Calculations on hexagonal La(0001) on hexagonal Hf2S(10-10), coincidence cell 2 with r²SCAN+rVV10 yield a work of separation of 2.18 J/m², a shortest distance across of 2.81 Å and a contact potential of -0.900 eV.

With r²SCAN+rVV10, we obtain for cubic Rb2O(111) on rhombohedral RbHoO2(10-11), coincidence cell 2 a work of separation of 0.447 J/m², a shortest distance across of 2.58 Å and an interface dipole of 0.780 eV.

Calculations on trigonal MgBr2(0001) on rhombohedral B(10-11) with r²SCAN+rVV10 yield a work of separation of 0.259 J/m², a shortest distance across of 3.18 Å and an interface dipole of -0.417 eV.

With r²SCAN+rVV10, we obtain for P6/mmm TaB2(10-11) on R-3m CdCl2(0001) (remark: this method failed a lab check: work of separation) a work of separation of 0.294 J/m².

Calculations on trigonal HfS2(0001) on cubic BN(100), coincidence cell 2 with r²SCAN+rVV10 yield a work of separation of 0.358 J/m², a shortest distance across of 2.92 Å and an interface dipole of 0.234 eV.

With r²SCAN+rVV10, we obtain for cubic Ca(110) on tetragonal V3S(100), coincidence cell 2 a work of separation of 2.00 J/m², a shortest distance across of 2.77 Å and a contact potential of -0.638 eV.

With r²SCAN+rVV10, we obtain for cubic TiN(100) on tetragonal CoPt(001) a work of separation of 2.90 J/m², a shortest distance across of 1.91 Å and a contact potential of -1.70 eV.

With r²SCAN+rVV10, we obtain for cubic NaBr(110) on cubic InP(110), coincidence cell 2 a work of separation of 0.693 J/m², a shortest distance across of 2.84 Å and an interface dipole of -0.891 eV.

With r²SCAN+rVV10, we obtain for cubic RbF(100) on cubic SrTiO3(100), coincidence cell 2 a work of separation of 0.579 J/m², a shortest distance across of 1.97 Å and an interface dipole of -2.26 eV.

Calculations on P21212 Pd7Se4(100) on Fm-3m MgS(100) with r²SCAN+rVV10 (remark: this method failed a lab check: work of separation) yield a work of separation of 1.04 J/m².

Calculations on hexagonal MgTe(10-10) on orthorhombic CsS(010) with r²SCAN+rVV10 yield a work of separation of 0.443 J/m², a shortest distance across of 2.51 Å and an interface dipole of 2.06 eV.

With r²SCAN+rVV10, we obtain for TaN(10-11) (P-62m) on cubic HfO2(110) (remark: this method failed a lab check: work of separation) a work of separation of 2.01 J/m².